r²SCAN predicts that Si on Hf's site next to W on Hf's site in monoclinic HfO2 in P21/c (net spin 2 μB at charge 0 and 1 μB at charge -1, in a metastable form at charge -1) (remark: the host also self-traps holes; such energies were too low in their lab check) has a vertical emission energy for radiative capture of a hole by the defect in charge state -1 of 3.22 eV.
r²SCAN predicts that an O atom (bonded to 2 Ga and 1 Zn; 3.07 Å from the defect) at an O vacancy with one H 2.1 Å away (charge -1; as H on metal; the missing O was bonded to 2 In and 1 Ga; the metals nearest to the vacant site are Ga at 1.5 Å, In at 1.7 Å, In at 2.3 Å, Ga at 3.8 Å and In at 3.9 Å) in a-InGaZnO (In:Ga:Zn = 2:1:1) (remark: such values missed their lab check; a learned potential made the glass; metals trap two of the electrons, and in HSE06 such forms are almost never as stable as charge +1; the sign means little, as η is near 1) has a C_Q (e²qQ/h) of ¹⁷O of 4.77 MHz and an electric field gradient asymmetry parameter of 1.
PBEsol on r2SCAN geometries gives the recoil ejection of Zn from the surface of initially bare wurtzite ZnO(10-10), then modified (O replaced by 2 F: 0.7 per nm²) (kick along the outward normal to the Zn atom, which has 2 Zn-O and 2 Zn-F bonds to the surface and lies 1.36 Å below the highest atom, 1.34 nm² cell at 0 K) (remark: not checked against measurements) a frozen-geometry removal energy E_rem of neutral Zn of 7.13 eV.
RPBE on rescaled r2SCAN geometries gives the N-O pair (N off-centre on a vacant Ni site and O off-centre on a vacant Ni site) in NiSi in Pnma (MnP structure, 96-atom host supercell) (remark: not checked against measurements; may include binding to the vacancies beside the guests; the two sharing one site, which wasn't tried, may be lower; the interaction reaches far, so further shells and periodic images may matter) an E_bind for the most energetically favourable geometry found (positive if bound) of 1.590 eV.
r2SCAN-D4//ωB97X-D3(BJ) predicts that CpNiNO + HCl → NiCl(NO) + CpH (gas phase) (remark: the same calculation in ωB97M-V missed its lab check on transition metals' reaction enthalpies; spin-contaminated) has a 298 K reaction enthalpy of 62.3 kJ/mol.
r2SCAN+rVV10 predicts that the band of the torsion of OH bonded to Si (mixed with the motion of the slab's own bonds; skeletal bend at Si bonded to four O; one mode per cell) at the reacting site before the step O-H* + (O)2Hf(NEtMe)2* → (O)3Hf(NEtMe)* + HNEtMe (earlier: Hf(NEtMe)4 binds at O-H and loses NEtMe as HNEtMe, then the grafted group loses NEtMe as HNEtMe to another O-H) on SiO2 (amorphous, surface OH: 4.1 nm⁻²) (1.5 nm² supercell) (remark: such values missed their lab check in r2SCAN+rVV10; one small patch, and a learned potential made the glass; less sure, as it couples to atoms that were held) has a harmonic wavenumber of 764 cm⁻¹.
harmonic transition-state theory on RPBE//rev-vdW-DF2 predicts that the SiH3Cl* → SiH3* + Cl* step on a CoSi(100) slab with Co/Si termination and 0.6 iPr-dad per nm² already adsorbed (1.56 nm² cell, iPr-dad: 1,4-diisopropyl-1,4-diazabutadiene) (remark: it may split as it lands) has a log₁₀ of the forward rate constant kf (s⁻¹) at 200 °C of 7.6, a log₁₀ of the forward rate constant kf (s⁻¹) at 300 °C of 8.5 and a log₁₀ of the forward rate constant kf (s⁻¹) at 400 °C of 9.2.
LAK on r2SCAN geometries gives an O atom (neighbours Ga at 1.94 Å (which has 5 O), Ga at 1.98 Å (5 O), Zn at 1.99 Å (4 O), Zn at 2.48 Å (4 O); 2.53 Å from the defect) at an O vacancy (charge 0; the missing O was bonded to 1 In and 2 Zn; nearest metals Zn at 1.6 Å, In at 1.6 Å, Zn at 1.9 Å, Ga at 3.4 Å and Ga at 3.6 Å) in a-InGaZnO (In:Ga:Zn = 1:2:1) (remark: such values missed their lab check; a learned potential made the glass) a C_Q (e²qQ/h) of ¹⁷O of 5.06 MHz and an electric field gradient asymmetry parameter of 0.43.
r2SCAN+rVV10 predicts that ferroelectric orthorhombic (Pca2_1) Hf0.5Zr0.5O2(001) sandwiched between RuAl(110) electrodes under short-circuit conditions (8 cation planes thick, ordered alloy, CsCl-type RuAl strained to fit the film, abrupt single-domain model, polarization counted from cubic fluorite, with 1/2 H added for each outermost cation at its top interface, polarized toward the top interface, at the interface that the polarization points toward) (remark: not checked against measurements) has a maximum protrusion of film oxygen beyond the film's outermost cations of 0.76 Å.
r2SCAN+rVV10//rev-vdW-DF2 gives N2H4* → NH2NH* + H* on Cp-precovered Rh(111) (1.9 Cp/nm²) (1.57 nm² surface supercell) (remark: not checked against measurements; the slab's lower magnetic state isn't used) a reaction energy E_rxn, non-interacting separate adsorbates of -0.53 eV.
r2SCAN with semicore states predicts that a Ga atom (bonded to 5 O at 1.83 to 2.22 Å) (the higher in coupling of 2 such) in a-InGaZnO (In:Ga:Zn = 3:2:1) (pristine, quenched model 4) (remark: such values missed their lab check; a learned potential made the glass) has a ⁷¹Ga quadrupolar coupling constant C_Q of 26.2 MHz.
PBEsol on rescaled r2SCAN geometries gives a free-standing 0.74 nm diameter [001] nanowire of AlCu3 in Pmmn (stoichiometry Al4Cu12, 16 atoms per cell along the wire, b longer than a) (remark: this method missed its lab check on elements' work functions) a work function of 4.55 eV.
r2SCAN+rVV10//rev-vdW-DF2 predicts that CH3 on Al/Ni-terminated NiAl(110) with 3.2 preadsorbed CH2CHCH2 per nm² (0.94 nm² surface supercell) (remark: the same calculation in rev-vdW-DF2 missed its lab check on clean surfaces) has an adsorption energy ΔE_ads (exothermic negative) of -1.63 eV and a change in adsorbate binding energy from the clean surface (positive = weakened, negative = strengthened) of 0.06 eV.
PBE0-D3(BJ)//ωB97X-D3(BJ) predicts that the RuH2(PF3)4···CH3 pre-reaction complex for gas-phase abstraction leading to RuH(PF3)4 + CH4 (in the doublet electronic state) (remark: not checked against measurements) has a ΔH(298 K) relative to separated reactants of -4.3 kJ/mol.
DD-r2SCAN predicts that Be on Ga's site next to Li on Ga's site in β-Ga2O3 in C2/m (in its lowest form at each charge) (remark: the supercell may bias an open shell's anisotropy; not checked against measurements) has a rate of change of formation energy with (001) in-plane biaxial tensile strain at charge 0 of -155 meV/% and a slope of defect formation energy vs. axial tensile strain, uniaxial stress in the [100] direction, q = 0 of -141 meV/%.
r2SCAN with semicore states predicts that an O atom (bonded to 2 Ga and 1 Zn at 1.87 to 2.00 Å) in amorphous In-Ga-Zn oxide (In:Ga:Zn = 2:3:1) (defect-free, quenched sample 8) (remark: such values missed their lab check; a learned potential made the glass) has a C_Q (e²qQ/h) of ¹⁷O of 5.96 MHz.